Crystal, Symmetry, Theory, Remark, Computed band gap [eV]
tetragonal MgAu2Al intermetallic, "I4/mmm, #139", DFT (PBEsol), doubtful: it relaxed to a cell whose proportions differ from the given one's by over 8%, 0.00